With LAK, we obtain for Pd₆MnTi [P4/mmm] (remark: doubtful: it includes the strain energy of another functional's geometry) an enthalpy of formation of -0.4 eV/atom.

Calculations on SnIn₂S [Pmn2₁] with PBEsol yield an average volume per atom of 30 Å3/atom.

Calculations on Ba₂NaO₆At [Fm-3m] (uniaxial strain ∥ [001]: -3.6%) with DSH yield a calculated minimum vertical band gap of 4.495 eV.

Calculations on ordered ZnS₀.₅Se₀.₂₅Te₀.₂₅ [R3m] with PBEsol yield an enthalpy of formation of -0.4 eV/atom.

With MS0, we obtain for B2 NiTi [Pm-3m] (remark: doubtful) an energy relative to the P4/nmm phase of -86.73 meV atom⁻¹.

Calculations on Ni₅CoO₈ [F-43m] with r²SCAN yield an average volume per atom of 10 Å3/atom.

With PET-OMat-S (machine-learned potential), we obtain for SnAu₂ [Fm-3m] an enthalpy of formation of -0.1 eV/atom.

With SevenNet-0 (machine-learned potential), we obtain for BiSc₃O₇ [Cmcm] an average volume per atom of 12 Å3/atom.

With PBEsol, we obtain for In₂Au₂Sb [P-3m1] ((0001) plane strained biaxially by -1%) a mean in-plane stress σ_∥ (positive = tensile) of -0.278 GPa.

With OFR2, we obtain for FeWV₂ [Fm-3m] an average volume per atom of 13 Å3/atom.

Calculations on Pd₃ZrGe₂Si₂ [Pm] with HSE06 yield a density of states N(E) averaged over approximately E_F ± 0.2 eV of 0.228 states/eV per atom.

With r²SCAN, we obtain for Al₂Rh₄FeMg [P4/mmm] a magnetization M of 0.6 μB/atom.

With GW (G0W0@r²SCAN), we obtain for BiInCs₂Br₆ [Fm-3m] ((001) plane strained biaxially by +2%) a calculated band-gap energy of 2.2 eV.

With optB86b-vdW, we obtain for Cd₂Zr₅C₃ [R-3m] a density of states N(E) averaged over approximately E_F ± 0.2 eV of 0.506 states/eV per atom.

Calculations on Hf3NbO8 [Cmmm] with r²SCAN yield an enthalpy of formation of -3.4 eV/atom.

With PBEsol, we obtain for IrW₅ [Cmmm] a calculated band-gap energy of 0.0 eV.

Calculations on B₄BiAsSb₂ [Amm2] with r²SCAN yield a strong-absorption onset (α = 10 μm⁻¹) of 2.654 eV, a power reflection coefficient at 589 nm of 34.59 %, a refractive index at 589 nm of 3.854, a k (589 nm) of 0.084, a refractive index at 193 nm of 1.821 and a k (193 nm) of 3.253.

With RPA@r²SCAN, we obtain for TaRhCoZn [I-4m2] an enthalpy of formation of -0.4 eV/atom.

Calculations on NiLuC₂ [P4/nmm] (at the lattice parameters of ScNiC₂) with PET-OMat-S (machine-learned potential) yield a modulus of rigidity (Hill average) of 116.8 GPa, a Hill-averaged Young's modulus of 302.8 GPa, an elastic constant C11 of 373.9 GPa, an elastic constant C12 of 205.6 GPa, an elastic constant C13 of 149.2 GPa and an elastic constant C33 of 471.2 GPa.

With LAK, we obtain for SiSe₂ [Ibam] (under an applied pressure of 6 GPa) a median energy of optical transitions of 6.575 eV.

Calculations on ordered Ba₀.₅Sr₀.₅SbO₃ [Cm] (at the lattice parameters of BaSrBi₂O₆) with HSE06 yield a calculated minimum vertical band gap of 2.636 eV and a median energy of optical transitions of 6.680 eV.

With HSE12, we obtain for In₂NiS₄ [I-4] a highest spin magnetic moment among all atomic sites of 1.549 μB.

With HSE03, we obtain for C₁₄H₁₄N₄O₆ [P-1] a calculated minimum vertical band gap of 3.250 eV.

Calculations on BiAg₂KCl₆ [R-3] with LDA yield a calculated band-gap energy of 2.8 eV.